## Ta6Mo [C2/m], (401) surface
r2SCAN+rVV10 results
work function: 4.91 eV